First-principles data

gaseous GaCl2(OSiMe3)⁻, doublet, anion of: dichloro(trimethylsiloxo)gallium by ωB97X-D3(BJ) -> shortest Ga–Cl bond length (central atom to ligand) 2.264 Å, longest Ga(center)–Cl(ligand) distance 2.274 Å, gallium–oxygen distance 1.842 Å, θ(Cl–Ga–Cl) 107 °, Cl-Ga-O bond angle (min.) 106 °, maximum bond angle θ(Cl-Ga-O) 107 °
gaseous RuH(C2H5)(CH3)Cp(CO) by ωB97X-D3(BJ) -> molecular dipole moment 2.83 D
wurtzite AlN alloyed with Zn and Hf at 8.33% and 8.33% of the cation sites, respectively, (0001) growth plane, +3% biaxial strain, one quasi-random Al₄₀Zn₄Hf₄N₄₈ simulation cell, free of domain walls by r2SCAN+rVV10 (remark: not checked against measurements) -> piezoelectric stress coefficient e33 2.53 C m⁻², piezoelectric stress coefficient e31 -0.48 C m⁻², piezoelectric stress coefficient e15 -0.11 C m⁻², effective piezoelectric stress coefficient e31,f of a clamped film -1.68 C m⁻²
Ir (Fm3̄m), Sn solute substituting for Ir at the edge dislocation with Burgers vector 1/2⟨110⟩, dislocation with b = 1/2⟨110⟩ lying along ⟨112⟩ in the (111) slip plane, defect–image distance 9.4 Å along the line by DFT-PBEsol -> shortest interatomic distance to Sn in the bulk crystal 2.75 Å, Löwdin partial charge of Sn in bulk material -0.25 e
isolated system of one neutral calcium atom and one neutral xenon atom, lowest state found, referenced to the free atoms by scalar-relativistic r2SCAN (remark: not checked against measurements) -> interaction energy at a separation of 1.2 Å 95.72 eV, interaction energy at a separation of 1.3 Å 68.70 eV, interaction energy at a separation of 1.4 Å 50.10 eV, interaction energy at a separation of 1.5 Å 36.83 eV, interaction energy at a separation of 1.6 Å 26.75 eV, interaction energy at a separation of 1.8 Å 14.25 eV
amorphous indium gallium zinc oxide with an atomic ratio of In:Ga:Zn = 3:1:2, Zn atom (bonded to 4 O; 2.48 Å from the defect) at interstitial H (charge -1; as H on metal; nearest metals In at 1.7 Å, Zn at 2.4 Å, Zn at 2.4 Å, Zn at 2.5 Å and In at 2.8 Å) by HSE06 on r2SCAN geometries (remark: such values missed their lab check; a learned potential made the glass; usually not the lowest form at this charge) -> ⁶⁷Zn quadrupolar coupling constant C_Q 22.2 MHz
gaseous HfI, name: hafnium monoiodide by CCSD(T)//ωB97X-D3(BJ) (remark: not checked against measurements; includes a large, rough spin-orbit shift) -> VIE 6.91 eV, adiabatic ionization energy (AIE) 6.88 eV
α-Al₂O₃ (R3̄c), Vac(O)–F(O) center, charge 0, spin 1/2, about C1 symmetry, nucleus: O with 4 Al at 1.85 to 2.02 Å, 3.05 Å from the atom with the most spin by DD-PBE0 on HSE06 geometries -> isotropic ¹⁷O hyperfine constant A_iso -40.7 MHz, oxygen-17 anisotropic hyperfine constant b, defined by A∥ = a + 2b -5.45 MHz, ¹⁷O quadrupole coupling constant 2.58 MHz, Voronoi atomic spin population ρ 0.038 electrons